When electrons as charge carriers in KSr₄B₃O₉ (space group Ama2, No. 40) is calculated with HSE06 + spin-orbit coupling, the absolute Seebeck coefficient S(T = 300 K) at doping level N = 1e+18 cm⁻³ is -404 μV/K, the absolute Seebeck coefficient S(T = 300 K) at doping level N = 1e+19 cm⁻³ is -213 μV/K and the absolute Seebeck coefficient S(T = 300 K) at doping level N = 1e+20 cm⁻³ is -68 μV/K.